{"formula": "amorphous form of InGaZnO₄", "case": "O atom (bonded to 1 Ga and 2 Zn; 3.92 Å from the defect) at an O vacancy holding one H (charge -1; as H on metal; the missing O was bonded to 2 In and 1 Zn; nearest metals In at 1.9 Å, Zn at 2.2 Å, In at 2.2 Å, Ga at 3.3 Å and Ga at 3.6 Å)", "xc": "LAK on r2SCAN geometries", "remark": "such values missed their lab check; a learned potential made the glass; it may ionize in a larger cell; metals trap two of the electrons, and in HSE06 such forms are almost never as stable as charge +1; includes a lasting rearrangement of the glass", "C_Q (e²qQ/h) of ¹⁷O [MHz]": 4.32}
{"formula": "amorphous Ga-Zn oxide (Ga:Zn = 1:1)", "case": "O atom (neighbours Ga at 1.84 Å (which has 4 O), Zn at 1.92 Å (4 O), Zn at 2.10 Å (4 O), Zn at 2.21 Å (4 O); 2.52 Å from the defect) at interstitial H (charge -1; as H on metal; nearest metals Zn at 1.7 Å, Zn at 1.8 Å, Ga at 2.5 Å, Zn at 3.1 Å and Ga at 3.3 Å)", "xc": "LAK on r2SCAN geometries", "remark": "such values missed their lab check; a learned potential made the glass; usually not the lowest form at this charge", "C_Q (e²qQ/h) of ¹⁷O [MHz]": -4.07, "EFG asymmetry parameter η": 0.28}
{"formula": "amorphous form of Ga₂O₃", "case": "O atom (bonded to 3 Ga at 1.81 to 1.91 Å), quenched, defect-free, sample ID 3", "xc": "r²SCAN", "remark": "such values missed their lab check; a learned potential made the glass", "C_Q (e²qQ/h) of ¹⁷O [MHz]": 5.95, "EFG asymmetry parameter η": 0.51}
{"formula": "amorphous oxide with a metal composition of In:Ga:Zn = 1:2:1", "case": "O atom (bonded to 2 In and 2 Ga; 2.18 Å from the defect) at an O vacancy (charge +2; the missing O was bonded to 1 In and 2 Ga; nearest metals Ga at 2.1 Å, In at 2.4 Å, Ga at 2.5 Å, Ga at 3.2 Å and Ga at 3.4 Å)", "xc": "HSE06 on r2SCAN geometries", "remark": "such values missed their lab check; a learned potential made the glass", "C_Q (e²qQ/h) of ¹⁷O [MHz]": 3.01}
{"formula": "amorphous In-Ga-Zn oxide (In:Ga:Zn = 5:1:3)", "case": "O atom (bonded to 3 In at 2.07 to 2.16 Å), defect-free, quenched sample 2", "xc": "r2SCAN with semicore states", "remark": "such values missed their lab check; a learned potential made the glass", "C_Q (e²qQ/h) of ¹⁷O [MHz]": 4.09}
{"formula": "amorphous In-Ga-Zn oxide (In:Ga:Zn = 2:2:1)", "case": "O atom (bonded to 2 In and 1 Ga at 1.85 to 2.17 Å), defect-free, quenched sample 4", "xc": "r2SCAN with semicore states", "remark": "such values missed their lab check; a learned potential made the glass", "C_Q (e²qQ/h) of ¹⁷O [MHz]": 5.17}
{"formula": "amorphous oxide with a metal composition of In:Ga:Zn = 3:1:2", "case": "O atom (bonded to 1 In and 3 Zn at 1.96 to 2.07 Å), quenched, defect-free, sample ID 5", "xc": "r2SCAN with semicore states", "remark": "such values missed their lab check; a learned potential made the glass", "C_Q (e²qQ/h) of ¹⁷O [MHz]": -3.10}
{"formula": "amorphous oxide with a metal composition of In:Ga:Zn = 4:1:1", "case": "O atom (bonded to 2 In and 1 Ga; 3.23 Å from the defect) at interstitial H (charge -1; as a hydroxyl; nearest metals In at 2.5 Å, Zn at 2.6 Å, In at 2.7 Å, In at 2.7 Å and In at 3.0 Å)", "xc": "LAK on r2SCAN geometries", "remark": "such values missed their lab check; a learned potential made the glass; it may ionize in a larger cell; metals trap two of the electrons, and in HSE06 such forms are almost never as stable as charge +1", "C_Q (e²qQ/h) of ¹⁷O [MHz]": 3.16}
{"formula": "a-In-Ga-O (cation ratio In:Ga = 3:1)", "case": "O atom (bonded to 2 In and 1 Ga at 1.82 to 2.19 Å), quenched, defect-free, sample ID 3", "xc": "r²SCAN", "remark": "such values missed their lab check; a learned potential made the glass", "C_Q (e²qQ/h) of ¹⁷O [MHz]": 5.02, "EFG asymmetry parameter η": 0.23}
{"formula": "a-In-Zn-O (cation ratio In:Zn = 2:1)", "case": "O atom (bonded to 4 In; 2.82 Å from the defect) at interstitial H (charge -1; as a hydroxyl; nearest metals Zn at 2.5 Å, Zn at 2.6 Å, In at 2.6 Å, In at 2.6 Å and In at 2.8 Å)", "xc": "HSE06 on r2SCAN geometries", "remark": "such values missed their lab check; a learned potential made the glass; it may ionize in a larger cell; metals trap two of the electrons, and in HSE06 such forms are almost never as stable as charge +1; includes a lasting rearrangement of the glass", "C_Q (e²qQ/h) of ¹⁷O [MHz]": 1.89}
{"formula": "a-In-Zn-O (cation ratio In:Zn = 1:1)", "case": "O atom (bonded to 2 In and 1 Zn; 2.50 Å from the defect) at an O vacancy holding one H (charge -1; as H on metal; the missing O was bonded to 4 In; nearest metals In at 1.9 Å, In at 2.1 Å, In at 2.3 Å, In at 2.6 Å and Zn at 3.1 Å)", "xc": "HSE06 on r2SCAN geometries", "remark": "such values missed their lab check; a learned potential made the glass; it may ionize in a larger cell; metals trap two of the electrons, and in HSE06 such forms are almost never as stable as charge +1", "C_Q (e²qQ/h) of ¹⁷O [MHz]": 5.33}
{"formula": "amorphous oxide with a metal composition of In:Ga:Zn = 2:1:1", "case": "O atom (bonded to 2 In, 1 Ga and 1 Zn at 1.87 to 2.43 Å), quenched, defect-free, sample ID 3", "xc": "r²SCAN", "remark": "such values missed their lab check; a learned potential made the glass", "C_Q (e²qQ/h) of ¹⁷O [MHz]": -2.72, "EFG asymmetry parameter η": 0.27}
{"formula": "a-In-Ga-O (cation ratio In:Ga = 1:1)", "case": "O atom (bonded to 1 In and 2 Ga at 1.84 to 2.17 Å), quenched, defect-free, sample ID 3", "xc": "r²SCAN", "remark": "such values missed their lab check; a learned potential made the glass", "C_Q (e²qQ/h) of ¹⁷O [MHz]": 4.37, "EFG asymmetry parameter η": 0.28}
{"formula": "amorphous oxide with a metal composition of In:Ga:Zn = 10:1:1", "case": "O atom (bonded to 3 In and 1 Zn at 1.99 to 2.24 Å), quenched, defect-free, sample ID 4", "xc": "HSE06 on r2SCAN geometries", "remark": "such values missed their lab check; a learned potential made the glass", "C_Q (e²qQ/h) of ¹⁷O [MHz]": 1.90}
{"formula": "a-In-Zn-O (cation ratio In:Zn = 1:3)", "case": "O atom (bonded to 3 In and 1 Zn at 1.96 to 2.62 Å), quenched, defect-free, sample ID 2", "xc": "r²SCAN", "remark": "such values missed their lab check; a learned potential made the glass", "C_Q (e²qQ/h) of ¹⁷O [MHz]": 1.58, "EFG asymmetry parameter η": 0.69}
{"formula": "amorphous In-Ga-Zn oxide (In:Ga:Zn = 1:1:4)", "case": "O atom (bonded to 1 In and 3 Zn; 2.93 Å from the defect) at an O vacancy holding one H (charge +1; as H on metal; the missing O was bonded to 1 In, 1 Ga and 1 Zn; nearest metals In at 1.8 Å, Zn at 2.5 Å, Ga at 2.6 Å, In at 3.2 Å and Zn at 3.4 Å)", "xc": "r²SCAN", "remark": "such values missed their lab check; a learned potential made the glass; the sign means little, as η is near 1", "C_Q (e²qQ/h) of ¹⁷O [MHz]": 2.51, "EFG asymmetry parameter η": 0.91}
{"formula": "amorphous oxide with a metal composition of In:Ga:Zn = 1:3:2", "case": "O atom (bonded to 1 In, 1 Ga and 1 Zn; 3.56 Å from the defect) at an O vacancy holding one H (charge -1; as H on metal; the missing O was bonded to 2 In, 1 Ga and 1 Zn; nearest metals In at 2.0 Å, In at 2.2 Å, Ga at 2.2 Å, Zn at 2.3 Å and Ga at 3.5 Å)", "xc": "HSE06 on r2SCAN geometries", "remark": "such values missed their lab check; a learned potential made the glass; metals trap two of the electrons, and in HSE06 such forms are almost never as stable as charge +1", "C_Q (e²qQ/h) of ¹⁷O [MHz]": 5.53}
{"formula": "amorphous oxide with a metal composition of In:Ga:Zn = 2:3:1", "case": "O atom (bonded to 3 In and 1 Ga; 2.52 Å from the defect) at an O vacancy holding one H (charge -1; as H on metal; the missing O was bonded to 1 In and 2 Ga; nearest metals Ga at 2.0 Å, In at 2.1 Å, Ga at 2.2 Å, Ga at 2.6 Å and Ga at 3.4 Å)", "xc": "r²SCAN", "remark": "such values missed their lab check; a learned potential made the glass; it may ionize in a larger cell; metals trap two of the electrons, and in HSE06 such forms are almost never as stable as charge +1; the sign means little, as η is near 1", "C_Q (e²qQ/h) of ¹⁷O [MHz]": 3.09, "EFG asymmetry parameter η": 0.93}
{"formula": "amorphous form of In₂O₃", "case": "O atom (bonded to 4 In at 2.13 to 2.21 Å), quenched, defect-free, sample ID 2", "xc": "HSE06 on r2SCAN geometries", "remark": "such values missed their lab check; a learned potential made the glass; the sign means little, as η is near 1", "C_Q (e²qQ/h) of ¹⁷O [MHz]": -2.24}
{"formula": "amorphous Ga-Zn oxide (Ga:Zn = 2:1)", "case": "O atom (bonded to 2 Ga and 2 Zn at 1.83 to 2.19 Å), defect-free, quenched sample 1", "xc": "HSE06 on r2SCAN geometries", "remark": "such values missed their lab check; a learned potential made the glass; the sign means little, as η is near 1", "C_Q (e²qQ/h) of ¹⁷O [MHz]": 3.79}
{"formula": "amorphous oxide with a metal composition of In:Ga:Zn = 4:2:3", "case": "O atom (bonded to 1 In and 3 Zn at 1.96 to 2.18 Å), quenched, defect-free, sample ID 6", "xc": "r2SCAN with semicore states", "remark": "such values missed their lab check; a learned potential made the glass", "C_Q (e²qQ/h) of ¹⁷O [MHz]": 1.33}
{"formula": "amorphous oxide with a metal composition of In:Ga:Zn = 2:1:3", "case": "O atom (bonded to 2 In and 2 Zn at 1.96 to 2.51 Å), quenched, defect-free, sample ID 2", "xc": "r²SCAN", "remark": "such values missed their lab check; a learned potential made the glass; the sign means little, as η is near 1", "C_Q (e²qQ/h) of ¹⁷O [MHz]": 3.10, "EFG asymmetry parameter η": 0.99}
{"formula": "a-In-Zn-O (cation ratio In:Zn = 5:1)", "case": "O atom (bonded to 3 In and 1 Zn; 3.00 Å from the defect) at interstitial H (charge -1; as H on metal; nearest metals In at 1.9 Å, In at 1.9 Å, Zn at 2.8 Å, Zn at 2.9 Å and In at 3.1 Å)", "xc": "HSE06 on r2SCAN geometries", "remark": "such values missed their lab check; a learned potential made the glass; usually not the lowest form at this charge; includes a lasting rearrangement of the glass", "C_Q (e²qQ/h) of ¹⁷O [MHz]": -1.76}
{"formula": "a-Ga-Zn-O (cation ratio Ga:Zn = 5:1)", "case": "O atom (bonded to 3 Ga and 1 Zn at 1.84 to 2.29 Å), quenched, defect-free, sample ID 2", "xc": "HSE06 on r2SCAN geometries", "remark": "such values missed their lab check; a learned potential made the glass; the sign means little, as η is near 1", "C_Q (e²qQ/h) of ¹⁷O [MHz]": 3.64}
{"formula": "amorphous oxide with a metal composition of In:Ga:Zn = 2:1:2", "case": "O atom (bonded to 1 In and 3 Zn; 3.81 Å from the defect) at interstitial H (charge +1; as a hydroxyl; nearest metals In at 2.5 Å, In at 2.7 Å, In at 2.8 Å, Zn at 2.8 Å and In at 2.9 Å)", "xc": "HSE06 on r2SCAN geometries", "remark": "such values missed their lab check; a learned potential made the glass; includes a lasting rearrangement of the glass", "C_Q (e²qQ/h) of ¹⁷O [MHz]": -2.63}
{"formula": "amorphous oxide with a metal composition of In:Ga:Zn = 1:1:2", "case": "O atom (bonded to 1 In, 1 Ga and 2 Zn; 2.64 Å from the defect) at interstitial H (charge -1; as H on metal; nearest metals Zn at 1.6 Å, Zn at 1.9 Å, Zn at 2.6 Å, Ga at 2.8 Å and Zn at 3.2 Å)", "xc": "LAK on r2SCAN geometries", "remark": "such values missed their lab check; a learned potential made the glass; usually not the lowest form at this charge", "C_Q (e²qQ/h) of ¹⁷O [MHz]": 2.97}
{"formula": "amorphous In-Ga oxide (In:Ga = 2:1)", "case": "O atom (bonded to 2 In and 1 Ga; 2.30 Å from the defect) at an O vacancy holding one H (charge +1; as H on metal; the missing O was bonded to 2 In and 1 Ga; nearest metals Ga at 1.9 Å, In at 2.0 Å, In at 2.1 Å, Ga at 3.4 Å and In at 3.6 Å)", "xc": "HSE06 on r2SCAN geometries", "remark": "such values missed their lab check; a learned potential made the glass", "C_Q (e²qQ/h) of ¹⁷O [MHz]": 3.84}
{"formula": "amorphous oxide with a metal composition of In:Ga:Zn = 3:1:1", "case": "O atom (bonded to 2 In and 2 Zn; 3.10 Å from the defect) at an O vacancy (charge 0; the missing O was bonded to 3 In; nearest metals In at 1.7 Å, In at 1.8 Å, In at 2.2 Å, In at 3.2 Å and Ga at 3.6 Å)", "xc": "r²SCAN", "remark": "such values missed their lab check; a learned potential made the glass; the sign means little, as η is near 1", "C_Q (e²qQ/h) of ¹⁷O [MHz]": -3.09, "EFG asymmetry parameter η": 0.96}
{"formula": "a-Ga-Zn-O (cation ratio Ga:Zn = 1:2)", "case": "O atom (neighbours Ga at 1.86 Å (which has 4 O), Ga at 1.88 Å (4 O), Zn at 2.02 Å (4 O); 3.78 Å from the defect) at an O vacancy (charge 0; the missing O was bonded to 1 Ga and 2 Zn; nearest metals Zn at 1.4 Å, Ga at 1.5 Å, Zn at 2.2 Å, Ga at 3.2 Å and Ga at 3.5 Å)", "xc": "r²SCAN", "remark": "such values missed their lab check; a learned potential made the glass; the sign means little, as η is near 1", "C_Q (e²qQ/h) of ¹⁷O [MHz]": -4.34, "EFG asymmetry parameter η": 0.97}
{"formula": "a-In-Zn-O (cation ratio In:Zn = 1:5)", "case": "O atom (bonded to 1 In and 3 Zn at 1.94 to 2.42 Å), quenched, defect-free, sample ID 1", "xc": "HSE06 on r2SCAN geometries", "remark": "such values missed their lab check; a learned potential made the glass", "C_Q (e²qQ/h) of ¹⁷O [MHz]": 4.12}
{"formula": "a-In-Ga-O (cation ratio In:Ga = 1:5)", "case": "O atom (bonded to 1 In and 2 Ga; 3.50 Å from the defect) at interstitial H (charge -1; as H on metal; nearest metals Ga at 1.6 Å, Ga at 2.0 Å, Ga at 2.4 Å, In at 3.1 Å and Ga at 3.2 Å)", "xc": "LAK on r2SCAN geometries", "remark": "such values missed their lab check; a learned potential made the glass; usually not the lowest form at this charge", "C_Q (e²qQ/h) of ¹⁷O [MHz]": 5.65}
{"formula": "amorphous oxide with a metal composition of In:Ga:Zn = 5:1:6", "case": "O atom (bonded to 2 In, 1 Ga and 1 Zn; 3.22 Å from the defect) at interstitial H (charge -1; as H on metal; nearest metals In at 1.9 Å, Zn at 1.9 Å, Zn at 3.0 Å, In at 3.1 Å and In at 3.3 Å)", "xc": "r²SCAN", "remark": "such values missed their lab check; a learned potential made the glass; usually not the lowest form at this charge", "C_Q (e²qQ/h) of ¹⁷O [MHz]": -3.07, "EFG asymmetry parameter η": 0.78}